Calculated properties

We ran MACE-MPA-0 (machine-learned potential) on AlBiSc2O6 (aluminum bismuth scandium oxide) (space group R32, #155) and found that its frequency of the lowest Γ-point optical mode (negative values denote imaginary frequencies) is -201.1 1/cm.

When L10 FePd (ferromagnetic (110) planes stacked antiferromagnetically) is calculated with DFT (PBE) (remark: doubtful: it includes the strain energy of another functional's geometry), the total energy with respect to the ferromagnetically initialised solution is 302.1 meV per Fe atom.

We ran DFT (PBE) on Na4AsBr (space group I4/mmm, #139) (-3% isotropic strain within the (001) plane) and found that its frequency of the lowest Γ-point optical mode (negative values denote imaginary frequencies) is 53.97 1/cm.

We ran DFT (PBEsol) on PtS (platinum sulfide) (space group P4_2/mmc, #131) (remark: without LO-TO splitting) and found that its highest Γ-point phonon frequency is 475 1/cm.